Compound, Symmetry, System, Method, Cell volume per atom [Å^3/atom]
zincblende GeSi, -, -, r²SCAN0, 21.0
half-Heusler BiNiSc, -, -, DFT (r2SCAN), 20.0
monoclinic La₃MnRuS₇, No. 4, -, DFT (r2SCAN), 22.6
tetragonal HfN₄Sc₄, No. 87, -, DFT (r2SCAN), 12.8
tetragonal Si₂Zr₃, No. 127, -, revTPSS, 18.4
MgCdSe2, P-4m2, -, r²SCAN+rVV10, 27.1
rhombohedral NaSbTe₂, No. 166, -, DFT (r2SCAN), 31.7
tetragonal CaCoIn₅, No. 123, -, DFT (r2SCAN), 22.6
cubic Ge₃P₄, No. 215, -, r²SCAN+rVV10, 20.1
monoclinic AlAsGa₂Se₃, No. 8, -, r²SCAN+rVV10, 24.1
orthorhombic Cu₂O₅Sr₃, No. 71, no spin, DFT (r2SCAN), 13.9
monoclinic AsS₅Tb₅, No. 12, -, DFT (r2SCAN), 23.9
Rb2AlH5, Pnma, -, DFT (r2SCAN), 15.1
tetragonal GeMn₆Si, No. 123, -, DFT (r2SCAN), 12.4
tetragonal Al₂IrO₆, No. 136, -, DFT (r2SCAN), 9.5
orthorhombic Cl₂CrSe₂V, No. 25, -, r²SCAN+rVV10, 21.6